Calculated properties

organosilicate glass (SiCOH) with CH2 as a quarter of its bridges (modelled as Si32C16O48H32), one Cl2 molecule, at one cell's lowest site, centred 3.25 Å from the nearest atom of the undisturbed glass, closest contact Cl to O 2.90 Å, at rest by r2SCAN+rVV10 (remark: the glass is a bond-switching model; for the intact gas, which may also react with the glass) -> molecular Bader charge -0.03 e, bond distance within the molecule 2.002 angstrom, maximum displacement magnitude among the glass matrix atoms 0.08 angstrom, strain energy stored in the glass 0.01 eV
hydrogenated amorphous carbon (a-C:H, 36 at.% H, C96H54 cell), one N2 molecule, most stable site in a single supercell, center 2.15 Å from the nearest unperturbed host atom, shortest guest–host distance d(N–H) = 2.16 Å, static by r2SCAN+rVV10 (remark: the glass is a bond-switching model; for the intact gas, which may also react with the glass) -> molecular Bader charge -0.10 e, bond distance within the molecule 1.117 angstrom, maximum displacement magnitude among the glass matrix atoms 0.27 angstrom, strain energy stored in the glass 0.10 eV
PSG with a 1:8 P:Si atomic ratio (modeled as Si32P4O74), one CH4 molecule, most stable site in a single supercell, center 2.77 Å from the nearest unperturbed host atom, shortest guest–host distance d(H–O) = 2.48 Å, static by r2SCAN+rVV10 (remark: the glass is a bond-switching model) -> molecular Bader charge 0.01 e, maximum bond length in the molecule 1.092 angstrom, maximum displacement magnitude among the glass matrix atoms 0.24 angstrom, strain energy stored in the glass 0.08 eV
amorphous SiOCN containing 11 atomic percent hydrogen (modeled as Si40O40N18C10H14), one CO molecule, at one cell's bottleneck, in a ring of 11 Si, 1 C, 3 N and 7 O atoms, centred 2.24 Å from the nearest atom of the undisturbed glass, closest contact C to H 2.34 Å, at the transition state by r2SCAN+rVV10 (remark: the glass is a bond-switching model; for the intact gas, which may also react with the glass) -> molecular Bader charge -0.02 e, bond distance within the molecule 1.139 angstrom, maximum displacement magnitude among the glass matrix atoms 0.19 angstrom, strain energy stored in the glass 0.06 eV